Simulation summary

Hf3Ta2NbC6 (P3m1, No. 156), Ti substitutional on Hf (site 2 of 3), 1 in every 9 substituted by OFR2 (remark: doubtful: it includes the strain energy of another functional's geometry) → ΔE_sub 0.37 eV
Co5Ni4 (I4/mmm), Au substituting for Co (next to 8 Co and 4 Ni), 1 in 15 by DFT-r2SCAN → density of states within about 0.4 eV of the Fermi energy 0.907 states/eV per atom, electron spin polarization in an energy window around EF -70.49 %, maximum spin magnetic moment on a single atom 1.987 μ_B